Simulation summary

* AlIr (space group Pm-3m, cubic), Ti substituting for Ir at the (110) antiphase boundary, with a shift of 1/2[1-11], after sliding sideways from the ideal structure: RPBE on r²SCAN geometries (remark: not checked against measurements; the reference site may not be converged; the guest's magnetic state differs between sites) segregation energy (on the site nearest the fault plane, negative if bound) -0.791 eV
* RhSi (space group Pnma, orthorhombic), Be at an interstitial site: RPBE on r²SCAN geometries (remark: not checked against measurements) solution energy (against bulk Be) 0.25 eV
* bare Rh(111), surface Rh atom (bonded to 9 Rh, and to I of the adsorbate; 0.1 Å above the adsorbate-free surface's top heavy atom; one of 3 alike) beside reacted HI (split into I (on Rh) and H (on Rh)), coverage 1.01 per nm²: r²SCAN+rVV10 (remark: other products may be lower) shortest bond length Rh-Rh 2.65 Å, longest bond length Rh-Rh 2.75 Å, bond length Rh-I (to the adsorbate) 2.65 Å
* amorphous In-Ga-Zn oxide (In:Ga:Zn = 3:1:1), O atom (bonded to 3 In; 2.48 Å from the defect) at an O vacancy (charge +2; the missing O was bonded to 3 In and 1 Zn; nearest metals In at 2.5 Å, In at 2.6 Å, Zn at 2.7 Å, In at 2.9 Å and In at 3.4 Å): DFT-r2SCAN (remark: such values missed their lab check; a learned potential made the glass) quadrupole coupling C_Q of ¹⁷O 4.52 MHz, field-gradient asymmetry η 0.83
* non-crystalline In–Ga–Zn oxide with [In]:[Ga]:[Zn] = 2:1:1, O atom (bonded to 1 In and 2 Ga; 2.00 Å from the defect) at interstitial H (charge +1; as a hydroxyl; nearest metals Ga at 2.4 Å, Ga at 2.6 Å, Ga at 2.8 Å, In at 3.1 Å and Zn at 3.1 Å): HSE06 on r²SCAN geometries (remark: such values missed their lab check; a learned potential made the glass) quadrupole coupling C_Q of ¹⁷O -4.10 MHz
* IrO₂ (space group P4₂/mnm, tetragonal), B at an interstitial site, under 1 bar each of B2H6 and H2, if no compound forms: r²SCAN+rVV10 on rescaled r²SCAN geometries (remark: not checked against measurements; beyond the dilute limit, so only a formal value) log10 of the solubility in B atoms per host atom (100 °C) 13.7, log10 of the solubility in B atoms per host atom (400 °C) 9.7, log10 of the solubility in B atoms per host atom (800 °C) 7.9
* amorphous Ga-Zn-O with Ga:Zn = 5:1, O atom (bonded to 2 Ga and 1 Zn; 3.85 Å from the defect) at two interstitial H from a split H2 (charge 0; as one H on metal and a hydroxyl; the metals nearest to either H are Ga at 1.6 Å, Ga at 2.4 Å, Ga at 2.5 Å, Zn at 2.8 Å and Ga at 3.0 Å): HSE06 on r²SCAN geometries (remark: such values missed their lab check; a learned potential made the glass) quadrupole coupling C_Q of ¹⁷O 5.80 MHz
* luzonite-type Ga₀.₇₅Al₀.₂₅As, W at an interstitial site, an ordered alloy: DFT-HSE06 (remark: a lower state may be missing; this method missed its lab check on levels) zero phonon line (hole capture at charge 0) 0.95 eV, relaxation energy (hole capture at charge 0) 0.14 eV, mean phonon energy (hole capture at charge 0) 28 meV, lower bound on the Huang Rhys factor (hole capture at charge 0) 5.2, classical barrier to nonradiative capture (hole capture at charge 0) 1.14 eV, emission peak if radiative (hole capture at charge 0) 0.81 eV
* the intermediate in the aqueous cleavage of the Al-N bond of Al(OH)F(H2O)-NHAl(OH)2(H2O) (a cluster model of AlN) by H3PO4, 3 further explicit waters, etchant at 1 mol/L, a path on which the metal first binds the new group; at this point: with the bond whole and a new group other than water on the metal: B3LYP-D4/C-PCM Al-N distance (bond to the leaving group) 2.001 Å
* the second transition state in the aqueous cleavage of the Si-O bond of Si(CH3)(OH)2-OSi(OH)3 (a cluster model of a low-k organosilicate) by H2F3⁻, 3 further explicit waters, etchant at 1 mol/L, associative path; at this point: H transfer: B3LYP-D4/C-PCM Si-O distance (bond to the leaving group) 1.920 Å, magnitude of the imaginary frequency 168 cm-1
* the gas-phase addition Mo((CH3)3CN)2Cl2 + N2H4 → Mo((CH3)3CNH)((CH3)3CN)(NH2NH)Cl2: transition-state theory with Eckart tunneling on ωB97M-V//ωB97X-D3(BJ) (ωB97X-V for some structures) (remark: not checked against measurements; may be far slower at low pressure) log10 of the reaction probability per collision (100 °C, high-pressure limit) -14.0, log10 of the reaction probability per collision (200 °C, high-pressure limit) -12.6, log10 of the reaction probability per collision (300 °C, high-pressure limit) -11.5, log10 of the reaction probability per collision (400 °C, high-pressure limit) -10.7
* zinc-blende AlP (space group F-43m), interstitial H, charge -1: DFT-HSE06 distance from H to Al (the 2 nearest Al) 1.95 Å, distance from H to Al (the 3rd to 4th nearest Al) 2.40 Å, distance from H to P (the nearest P) 2.71 Å, distance from H to P (the 2nd to 5th nearest P) 2.80 Å, distance from H to P (the 6th nearest P) 2.92 Å
* reaction Ni(iPr-dad)* + O* → Ni* + CH3CH(CH3)NCH(O)CHNCH(CH3)CH3* on Ni(111), iPr-dad: 1,4-diisopropyl-1,4-diazabutadiene: rev-vdW-DF2 (remark: this method missed its lab check; the saddle is only one stage's, and another may be higher; DFT didn't follow the whole path) activation barrier from the separately adsorbed reactants 1.80 eV
* OH-terminated α-cristobalite SiO₂(101) with 4.9 single Si-OH groups per nm², band of the bend of OH bonded to B and Hf (the higher in wavenumber of 2 such; one mode per cell) at the reacting site after the step B-O-H* + HfCl4 → B-O-HfCl3* + HCl (earlier: BCl3 binds at O-H and loses Cl as HCl, then H2O replaces the grafted group's Cl with OH, releasing HCl (twice)), 1.6 nm² cell: r²SCAN+rVV10 (remark: such values missed their lab check in r2SCAN+rVV10; the product may have lower forms) harmonic wavenumber 986 cm-1
* rutile SnO₂, defect pair of substitutional Nb on the Sn site and the Sn vacancy, charge -2, spin 1/2, about C1 symmetry, nucleus: O with 3 Sn at 2.07 to 2.08 Å, 2.62 Å from the atom with the most spin: DFT-HSE06 principal ¹⁷O hyperfine value (smallest in size) -0.78 MHz, principal ¹⁷O hyperfine value (middle in size) -1.50 MHz, principal ¹⁷O hyperfine value (largest in size) -37.0 MHz, core-polarization part of the isotropic ¹⁷O hyperfine coupling 9.75 MHz
* aqueous-phase reaction between NH₂OH and SiH₃(GeH₃) forming GeH₂(ONH₂)(SiH₃) and H₂, undissociated molecules at 1 mol/L in pure water, no explicit solvent: ωB97M-V/C-PCM//B3LYP-D4 (remark: checked against only a few measurements) Gibbs energy of reaction at 25 °C 11.7 kJ/mol
* Cu (space group Fm-3m, cubic), Co_Cu + O_i defect complex, 108-site supercell, 3.14 Å apart, sharing 3 host neighbours, O beside 6 Cu: DFT-r2SCAN (remark: a lower filling of the d orbitals may be missing) magnetic moment of Co 1.88 μB, magnetic moment of O 0.00 μB
* clean adatom-covered Ge(111)-(2×2) surface, reaction SiH3CH3(g) → SiH3* + CH3* (dissociative adsorption; SiH3 goes to the Ge rest atom and CH3 to the Ge adatom) at an adatom and the nearest rest atom (bare Ge and bare Ge), 1.66 nm² cell: rev-vdW-DF2//r²SCAN+rVV10 (remark: r2SCAN+rVV10 missed its lab check on barriers) activation barrier (from the adsorbed state) 1.69 eV, transition-state energy (relative to the separated reactants) 1.38 eV, reverse barrier 1.92 eV, overall barrier (largest rise from any state to a later one) 1.69 eV
* non-crystalline In–Ga–Zn oxide with [In]:[Ga]:[Zn] = 4:1:1, In atom (neighbours O at 2.13, 2.15, 2.16, 2.16 and 2.22 Å; H at 2.01 Å; nearest metal In at 3.19 Å; 2.01 Å from the defect) at an O vacancy holding one H (charge -1; as H on metal; the missing O was bonded to 3 In; nearest metals In at 2.0 Å, In at 2.1 Å, In at 2.3 Å, In at 3.1 Å and In at 3.3 Å): LAK on r²SCAN geometries (remark: such values missed their lab check, which had only other elements; a learned potential made the glass; metals trap two of the electrons, and in HSE06 such forms are almost never as stable as charge +1; includes a lasting rearrangement of the glass) quadrupole coupling C_Q of ¹¹⁵In -88 MHz, field-gradient asymmetry η 0.62
* Al-terminated NiAl(100) with one Ni atom 1.4 Å below the surface replaced by Ag: rev-vdW-DF2 (remark: this method missed its lab check on pure metals; the clean slab may be magnetic; metastable, as a structure with a displaced host atom lies lower) substitution energy (Ag taken from solid Ag, Ni returned to ferromagnetic solid Ni) 1.55 eV
* 4H-SiC (space group P63mc), C on Si's site next to F on C's site, on the hexagonal site of Si and the quasi-cubic site of C, net spin 1 μB at charge +2 and 0 μB at charge +1: HISS (remark: may be a broken-symmetry spin state; this method missed its lab check) transition level above valence band (+2/+1) 2.16 eV, transition level below conduction band (+2/+1) 1.52 eV
* adsorbate-free MgO(100), etch step CCl4(g) → CCl3 (on 2 Mg) + Cl (on 2 Mg), where the CCl3 is held only through its Cl, with no bond from its C to the surface (CCl4 breaking its C-Cl bond), 1.41 nm² cell: HSE06-D3(BJ)//r²SCAN+rVV10 (remark: a far lower form of the product probably exists) theoretical gap of the thin slab with its surface states (with the products adsorbed) 2.11 eV
* HfO₂-on-silicon system with (001) substrate orientation, O atom (bonded to 3 Hf at 2.00 to 2.17 Å; 3.5 Å from the defect's centre; 2.9 Å into the amorphous HfO2 from the interface) at an O vacancy with added H (charge +3; 0.5 Å into the amorphous HfO2 from the interface) in a stack: HSE06 ΔSCF (remark: atoms' shifts narrowly missed their lab check; one small model of the interface; includes a wider rearrangement of the stack; atoms move off their sites; the passivant doesn't stay bonded at the defect) core-level O 1s binding-energy shift (relative to the mean line inside the amorphous HfO2 without the defect) 0.42 eV
* zircon-type HfSiO₄, defect pair of substitutional B on the Si site and a Si-on-Hf antisite defect, charge 0, spin 1/2, about C1 symmetry, nucleus: Si with 5 O at 1.68 to 1.86 Å, part of the defect, 1.68 Å from the atom with the most spin: PBEsol on HSE06 geometries (remark: a lower, rearranged state exists; the isotropic part lacks core polarization) isotropic ²⁹Si hyperfine coupling a 33.8 MHz, axial ²⁹Si hyperfine coupling b (A∥ = a + 2b) 1.17 MHz
* one Zr atom on free-standing monolayer 1T-PtS2 with one S vacancy in the upper face, where it lands from above: r²SCAN+rVV10 (remark: this method missed its lab check) height above the sheet's mid-plane 1.34 Å
* the reaction SiH3CH3* → SiH2CH3* + H* on Si-terminated CoSi2(111) precovered with 16.1 Si per nm², 1.12 nm² cell: harmonic transition-state theory on RPBE//rev-vdW-DF2 log10 of the backward rate constant in s⁻¹ (300 °C, per site at unit coverages) 0.1, log10 of the reaction probability per collision from the gas (300 °C) -10.5
* gas-phase oxygen transfer Mo(EtCp)2 + N2O → MoO(EtCp)2 + N2: ωB97X-D3(BJ) reaction entropy at 298 K and 1 bar -12.0 J/(mol K), zero-point contribution to the reaction enthalpy -1.3 kJ/mol
* gaseous LaCp2Br, name: bromobis(cyclopentadienyl)lanthanum: PBE0-D3(BJ)//ωB97X-D3(BJ) (remark: not checked against measurements) vertical ionization energy 8.17 eV, adiabatic ionization energy 7.91 eV, vertical electron affinity 0.61 eV, adiabatic electron affinity 0.74 eV, anion vertical detachment energy 0.76 eV
* gas-phase dissociation SnMe3(OMe) → SnMe2(OMe) + CH3: CCSD(T)//ωB97X-D3(BJ) (remark: not checked against measurements) bond dissociation energy at 0 K 2.97 eV
* (010)-oriented NiSi (Pnma axes, b shortest) with 21.3 oxygen atoms per square nanometer adsorbed on its previously bare surface, removal of one surface atom as NiO(g), 1.13 nm² cell: rev-vdW-DF2//r²SCAN+rVV10 (remark: not checked against measurements; a rebuilt layer, which a real surface needn't reach; an upper bound; the starting surface has a lower form) removal energy (at the easiest site found, with any ligands taken from the surface) 8.46 eV
* gaseous MnEt(CO)5⁻, doublet, anion of: pentacarbonyl(ethyl)manganese: ωB97X-D3(BJ) shortest Mn-C distance (center to ligand) 1.791 Å, longest Mn-C distance (center to ligand) 2.309 Å, smallest C-Mn-C angle 81 degrees, largest C-Mn-C angle 177 degrees
* Ge-doped tetragonal Hf₀.₇₅Zr₀.₂₅O₂ (P42/nmc) with 6.25% of the cation sites substituted, stress-free, one quasi-random Hf23Zr7Ge2O64 cell: r²SCAN+rVV10 (remark: the tetragonal cell is distorted, and is tetragonal only on average) density 9.265 g/cm³